{"compound": "LiPtAl2", "space_group": "Fm-3m", "system": "neutral Al-on-Pt antisite, 32-atom cell, from the pure elements", "method": "DFT-LDA", "remark": "doubtful: it includes the strain energy of another functional's geometry", "defect formation energy [eV]": 3.26}
{"compound": "CoFe", "space_group": "P-6m2", "system": "(11-20) surface, 5.0 Å film", "method": "DFT (PBE)", "magnetic moment [Bohr magnetons per atom]": 2.27}
{"compound": "GeSe₂", "space_group": "Fdd2, no. 43", "system": "Sb substituting for Ge (site 1 of 2), x_Sb = 16.7%", "method": "DFT (PBE)", "a-axis lattice constant [angstrom]": 12.31, "cell parameter along the b axis [angstrom]": 24.77, "c [angstrom]": 7.764, "⟨d_NN⟩ (dopant site, 4-fold coordination) [angstrom]": 2.732, "lattice volume change on a per-atom basis [%]": -3.585}
{"compound": "B19 AuTi", "space_group": "Pmma, no. 51", "method": "r2SCAN meta-GGA", "magnetic moment [Bohr magnetons per atom]": 0.51}
{"compound": "zinc-blende CdTe", "space_group": "F-43m", "system": "(110) surface, 9.3 Å film", "measured": "CdTe (zinc blende, F-43m): electron affinity = 4.3 eV", "method": "DFT (PBE)", "E_vac − E_CBM [eV]": 3.92}
{"compound": "MoSSe", "space_group": "P6̄m2, no. 187", "system": "neutral Se vacancy defect, 24-atom supercell, elemental reference states", "method": "r²SCAN+D3(BJ)", "defect formation energy [eV]": 2.94}
{"compound": "(100) Sn₂Pb₂Ga surface", "space_group": "P2/c, no. 13", "system": "12.2 Å thick film", "method": "PET-OMat-S (machine-learned potential)", "surface energy σ [J/m^2]": 0.31}
{"compound": "(0001) CrSi2-type TaGe₂ surface", "system": "4.5 Å thick film", "method": "DFT (PBEsol)", "mean nearest-neighbour (NN) spacing [angstrom]": 2.622, "film thickness measured between the outermost atomic centers [angstrom]": 2.529, "smallest interatomic separation [angstrom]": 2.622}
{"compound": "NaVO2", "space_group": "C2/m", "system": "neutral Na vacancy, under +1.5% of biaxial strain in the (001) plane ({0001} on the underlying hexagonal axes), 36-atom cell", "method": "DFT (PBEsol)", "remark": "not the ground state", "theoretical HOMO-LUMO energy gap ΔE_HL [eV]": 0.000}
{"compound": "(112̄0) GaInNSb surface", "space_group": "R3m, no. 160", "system": "9.7 Å thick film", "method": "PW91", "surface energy σ [J/m^2]": 0.29}
{"compound": "(001) In₂O₃ surface", "space_group": "C2/c, no. 15", "system": "5.3 Å thick film", "measured": "In2O3 (Ia-3): electron affinity = 4.5 eV", "method": "r2SCAN meta-GGA", "E_vac − E_CBM [eV]": 5.01}
{"compound": "(112̄0) WC-type NbN surface", "space_group": "P6̄m2, no. 187", "system": "4.4 Å thick film", "method": "rev-vdW-DF2", "electronic DOS in a window of about ±0.2 eV centered on the Fermi energy [states/eV per atom]": 0.935}
{"compound": "In₉MgLa₂", "space_group": "P3̄m1, no. 164", "system": "neutral interstitial La, 36-atom supercell, elemental reference states", "method": "WC", "remark": "doubtful: it includes the strain energy of another functional's geometry", "defect formation energy [eV]": -1.61}
{"compound": "WMoS2Se2", "space_group": "Cm", "method": "PBE+D3(BJ)", "mean spacing of neighbouring layers [angstrom]": 6.229}
{"compound": "(100) InSc₂YN₄ surface", "space_group": "I4̄m2, no. 119", "system": "11.6 Å thick film", "method": "DFT (PBEsol)", "E_vac − E_CBM [eV]": 2.79}
{"compound": "SnCs₂Se₃", "space_group": "C2/m, no. 12", "system": "Sr substituting for Cs (7-fold site), x_Sr = 8.33%", "method": "DFT (PBEsol)", "theoretical widest band gap in the vicinity of the Fermi level [eV]": 1.243, "theoretical HOMO-LUMO energy gap ΔE_HL [eV]": 0.040}
{"compound": "Ge₂Sc₂Se₅", "space_group": "P3̄m1, no. 164", "system": "2D sheet, 1-layer slab", "method": "r²SCAN+rVV10", "theoretical E_g [eV]": 1.14}
{"compound": "ordered KNaSi₀.₇₅Ge₀.₂₅As₂", "space_group": "C2, no. 5", "method": "PET-OMAD-S (machine-learned potential)", "formation energy [eV/atom]": -0.36}
{"compound": "Al₂NP", "space_group": "R3m, no. 160", "method": "PBE+D3(BJ)", "a-axis lattice constant [angstrom]": 3.444, "c [angstrom]": 17.36}
{"compound": "(010) BiSI surface", "space_group": "Pnma, no. 62", "system": "6.2 Å thick film", "measured": "BiSI (Pnma): ionisation energy = 6.1 eV (approximate, BiOI contamination on sample surface)", "method": "DFT (PBE)", "ionization potential [eV]": 5.59}
{"compound": "2H-PbI₂", "system": "2D sheet, 1-layer slab", "method": "DFT-LDA", "electron band mass [m_e]": 0.25}
{"compound": "(0001) AlCo₂Si₂ surface", "space_group": "P3̄m1, no. 164", "system": "4.6 Å thick film", "method": "MACE-MPA-0 (machine-learned potential)", "surface energy σ [J/m^2]": 1.48}
{"compound": "Ni", "space_group": "Fm3̄m, no. 225", "system": "Pd on a lattice site, 1 in every 27 substituted", "method": "DFT (PBEsol)", "electronic DOS in a window of about ±0.4 eV centered on the Fermi energy [states/eV per atom]": 1.545, "spin polarisation in the vicinity of the Fermi level [%]": -68.91, "net spin magnetization integrated over the cell [Bohr magnetons]": 17.69, "maximum atom-resolved spin moment [Bohr magnetons]": 0.713}
{"compound": "Ta₂Si", "space_group": "Fm3̄m, no. 225", "system": "neutral Ta vacancy defect, 24-atom supercell, Si-rich conditions", "method": "DFT (PBE)", "defect formation energy [eV]": 0.95}